Computed values

MgV4O10 [P-1]
functional: r2SCAN+U
V 3d orbital occupancy per atom: 2.9
mean energy of the filled vanadium 3d states measured from the valence band edge: -4.17 eV
O 2p orbital occupancy per atom: 4.8
mean energy of the filled oxygen 2p states measured from the valence band edge: -3.66 eV

HfY₅P₆ [No. 12]
functional: r²SCAN
R(450 nm): 37 %
R(550 nm): 37 %
R(633 nm): 37 %
R(650 nm): 36 %

GaMg₁₂Ca₁₆ [No. 8]
functional: r²SCAN
formation energy per atom: -0.06 eV/atom

SnEuP [No. 129]
functional: r2SCAN+rVV10
avg. Bader vol. (Eu): 20.0 Å^3
avg. Bader vol. (Sn): 27.7 Å^3
avg. Bader vol. (P): 30.4 Å^3